Computed values

polar orthorhombic (Pca21) HfO2 with Sn on 3.12% of the cation sites and uncompensated vacancies on 3.12% of the O sites, stress-free, one quasi-random Hf31SnO62 cell, uniform polarization reversal with the polar and spacer layers swapping roles | DFT (LDA) (remark: the same calculation in r2SCAN+rVV10 missed its lab check; another path to the same state is lower; real films switch at far lower fields) | intrinsic switching field from the maximum slope of the energy path, forward 19.3 MV/cm | intrinsic coercive field for backward switching, from the steepest slope of the energy path 18.4 MV/cm
Hf0.5Zr0.5O2:Sc (Pca2₁, 6.25% cation-site substitution, 1.56% of O sites vacant for charge balance), film orientation (001), biaxial strain +2%, one Hf15Zr15Sc2O63 SQS, switching path: uniform, polar ↔ spacer layer swap | r²SCAN+rVV10 (remark: this method missed its lab check; the path passes a structure below both polar states; real films switch at far lower fields) | intrinsic switching field from the maximum slope of the energy path, forward 26.5 MV/cm | intrinsic coercive field for backward switching, from the steepest slope of the energy path 23.6 MV/cm
Hf0.5Zr0.5O2:Ba (Pca2₁, 3.12% cation-site substitution, 1.56% of O sites vacant for charge balance), zero external stress, one special quasi-random Zr16Hf15BaO63 cell, domain-wall-free switching with interchange of the spacer and polar layers | DFT (LDA) (remark: the same calculation in r2SCAN+rVV10 missed its lab check; real films switch at far lower fields) | intrinsic switching field from the maximum slope of the energy path, forward 11.2 MV/cm | intrinsic coercive field for backward switching, from the steepest slope of the energy path 9.4 MV/cm
O-deficient orthorhombic Pca2_1 HfO2 with uncompensated vacancies on 1.56% of the O sites, stress-free Hf32O63 supercell, uniform polarization switching with interchange of the polar and nonpolar layers | DFT-PBEsol (remark: the same calculation in r2SCAN+rVV10 missed its lab check; another path to the same state is lower; real films switch at far lower fields) | intrinsic switching field from the maximum slope of the energy path, forward 17.7 MV/cm | intrinsic coercive field for backward switching, from the steepest slope of the energy path 17.0 MV/cm
polar orthorhombic (Pca21) ZrO2 with Sc on 6.25% of the cation sites and F on 3.12% of the anion sites, stress-free, one quasi-random Zr30Sc2O62F2 cell, uniform polarization reversal with the polar and spacer layers swapping roles | r²SCAN+rVV10 (remark: this method missed its lab check; another path to the same state is lower; real films switch at far lower fields) | intrinsic switching field from the maximum slope of the energy path, forward 17.5 MV/cm | intrinsic coercive field for backward switching, from the steepest slope of the energy path 10.5 MV/cm
wurtzite GaN doped with 16.7% La on the cation sites, (0001) film, +2% biaxial strain, Ga40La8N48 SQS cell, homogeneous polarization switching via the h-BN-like structure | DFT (LDA) (remark: the same calculation in r2SCAN+rVV10 missed its lab check; real films switch at far lower fields) | intrinsic switching field from the maximum slope of the energy path, forward 34.0 MV/cm | intrinsic coercive field for backward switching, from the steepest slope of the energy path 34.5 MV/cm
tin-doped HfO2 in the polar Pca2_1 phase, Sn on 3.12% of cation sites, σ = 0, Hf31SnO64 SQS (one configuration), homogeneous P reversal through Pbcm, O anions traversing the metal planes | DFT-PBEsol (remark: the same calculation in r2SCAN+rVV10 missed its lab check; real films switch at far lower fields) | intrinsic switching field from the maximum slope of the energy path, forward 17.6 MV/cm | intrinsic coercive field for backward switching, from the steepest slope of the energy path 17.6 MV/cm
ZrO2:Y (Pca2₁, 6.25% cation-site substitution, 1.56% of O sites vacant for charge balance), -2% biaxially strained (111) film, disorder represented by a single Zr30Y2O63 SQS, concerted polarization flip along the tetragonal pathway | r²SCAN+rVV10 (remark: this method missed its lab check; real films switch at far lower fields) | intrinsic switching field from the maximum slope of the energy path, forward 8.0 MV/cm | intrinsic coercive field for backward switching, from the steepest slope of the energy path 6.0 MV/cm